r2SCAN on r2SCAN+rVV10 geometries gives a freestanding (100)-oriented ZrO$_2$ thin film 6 cation layers thick, cut from the ferroelectric orthorhombic Pca2_1 phase (c is the polar axis, 1×2 cell, bare, 1 Nb substituting Zr plus 1 N substituting O per 51 Å² cell, in the outermost cation layer) (remark: the same calculation in r2SCAN+rVV10 missed its lab check; the doped film is only metastable with the dopants in the middle) a segregation energy from the film's middle (negative if favorable) of -0.686 eV per Nb.
PBEsol on r2SCAN+rVV10 geometries gives an unsupported (001) nanosheet comprising 6 cationic layers of m-HfO$_2$ (P21/c) (2×1 in-plane supercell, bare slab, 1 Nb replacing Hf plus 1 N replacing O in a 53 Å² cell, dopants in the topmost cation layer) (remark: the same calculation in r2SCAN+rVV10 missed its lab check) a segregation energy from the film's middle (negative if favorable) of -0.828 eV per Nb.